Calculated properties

ordered Cd0.4Hg0.2Zn0.4Se (space group R3m), (11-20)-oriented surface, thickness t = 6.3 Å by SG4 (remark: doubtful: it includes the strain energy of another functional's geometry) -> γ_surf 0.28 J/m²
Mg4NbPd5 (space group P4/mmm), (110)-oriented surface, thickness t = 8.3 Å by r2SCAN -> γ_surf 1.42 J/m²
Zr5Te4 (space group I4/m), (101)-oriented surface, thickness t = 7.2 Å by r2SCAN -> γ_surf 1.18 J/m²
InGa4NAs4 (space group Cm), (010)-oriented surface, thickness t = 7.8 Å by r2SCAN+D3(BJ)-ATM -> γ_surf 0.63 J/m²
WRh3 (space group I4/mmm), (100)-oriented surface, thickness t = 7.6 Å by MACE-MPA-0 (machine-learned potential) -> γ_surf 2.60 J/m²
trirutile-type nickel antimonate, (100)-oriented surface, thickness t = 4.7 Å by HISS (remark: doubtful: it includes the strain energy of another functional's geometry) -> γ_surf 1.54 J/m²
CaY2As2 (space group P4/mbm), (100)-oriented surface, thickness t = 11.6 Å by PET-OMAD-S (machine-learned potential) -> γ_surf 1.25 J/m²
ScZr5N6 (space group C2/m), (010)-oriented surface, thickness t = 4.8 Å by HSE06 (remark: doubtful: it includes the strain energy of another functional's geometry) -> γ_surf 3.17 J/m²
Cu2ZrS3 (space group C2/m), (100) surface, 9.1 Å film by WC (remark: doubtful: it includes the strain energy of another functional's geometry) -> γ_surf 0.42 J/m²
VHfNbC3 (space group P3m1), (11-20)-oriented surface, thickness t = 4.7 Å by r2SCAN+rVV10+SOC (remark: doubtful: it includes the strain energy of another functional's geometry) -> γ_surf 3.76 J/m²
MgTl2SiSe4 (space group I-42m), (100)-oriented surface, thickness t = 7.9 Å by LAK (remark: doubtful: it includes the strain energy of another functional's geometry) -> γ_surf 0.20 J/m²
Sc2Ir3Zn (space group P-3m1), (11-20)-oriented surface, thickness t = 13.3 Å by BLYP -> γ_surf 1.65 J/m²
CaLa4Ag5 (space group P4/mmm), (110)-oriented surface, thickness t = 7.8 Å by HSE06 (remark: doubtful: it includes the strain energy of another functional's geometry) -> γ_surf 0.76 J/m²
BaMnF4 (space group Cmc21), (010) surface, 15.1 Å film by r2SCAN (remark: not the ground state) -> γ_surf 0.38 J/m²
MgCN2 (space group I-42d), (110) surface, 12.6 Å film by MS1 (remark: doubtful: it includes the strain energy of another functional's geometry) -> γ_surf 0.41 J/m²
Pt5PdCu4 (space group P4/mmm), (101)-oriented surface, thickness t = 10.8 Å by HISS (remark: doubtful: it includes the strain energy of another functional's geometry) -> γ_surf 1.84 J/m²